First-principles data

4H-SiC (space group P6_3mc, no. 186), (0001) plane strained biaxially by -0.75%
functional: DFT-PBE
ε(0): 10.5
observed: unstrained SiC (4H, P63mc): static permittivity = 10

ordered Sn0.4Si0.6 (space group Cm, no. 8), (001) plane strained biaxially by +2%
functional: DFT-PBEsol
cell volume per atom: 25.9 Å^3/atom

WS2, sheet
functional: DFT (LDA)
lattice parameter a: 3.122 Å
mean nearest-neighbour distance: 2.383 Å
vertical distance between the top and bottom atoms: 3.118 Å
distance from tungsten to the closest atom in its first coordination shell: 2.383 Å
first-shell W bond distance (max.): 2.383 Å

MnZnGeO4 (space group Pnma, no. 62)
functional: PBE+U
lattice parameter a: 10.86 Å
unit cell dimension b: 6.270 Å
lattice constant c: 5.037 Å

Co3NiCu3Ag (space group P-6m2, no. 187)
functional: DFT-PBEsol
E_f: 0.22 eV per atom

YRh2Si2 (space group I4/mmm)
functional: DFT-PBEsol
bulk resistivity × MFP, c direction: 10.96 10⁻¹⁶ Ω m²

Si2CGe (space group R3m, no. 160)
functional: GFN1-xTB (tight binding)
cell volume per atom: 16.6 Å^3/atom

InLiO (space group P4/mmm, no. 123)
functional: SevenNet-0 (machine-learned potential)
polycrystalline shear modulus in the Voigt-Reuss-Hill approximation: 28.71 GPa
modulus of elasticity (Hill average): 74.53 GPa
max. Γ phonon freq. (computed cell): 375.8 cm⁻¹

Ti2WMoAl12 (space group P4/mmm, no. 123)
functional: DFT-PBEsol
cell volume per atom: 15.1 Å^3/atom

MgGePSb (space group R3m, no. 160)
functional: vdW-DF-cx
remark: doubtful
mean Fermi velocity ⟨vF⟩: 3.312 10⁵ m/s

PdAuSn8 (space group C222, no. 21)
functional: MACE-MPA-0 (machine-learned potential)
bulk modulus B: 52 GPa

BP (space group R-3m, no. 166)
functional: DFT (LDA)
calculated band-gap energy: 0.68 eV
observed: BP (zinc blende, F-43m): band gap = 2.0 eV

ordered W0.25Mo0.75S2, 2D form
functional: DFT-r2SCAN
ionization potential: 6.04 eV

Mg5Pb (space group R32, no. 155)
functional: DFT-PBE
cell volume per atom: 24.0 Å^3/atom

FeAsS (space group P2_1/c, no. 14), (100) plane strained biaxially by -2%
functional: optB88-vdW
remark: doubtful
directionally averaged hole effective mass (harmonic mean): 1.347 m0

InGaAsBi (space group Pmm2), on the lattice of InGaAsSb
functional: r²SCAN+rVV10
remark: doubtful
near-Fermi-level density of states (DOS, window half-width ≈ 0.2 eV): 0.036 states/eV per atom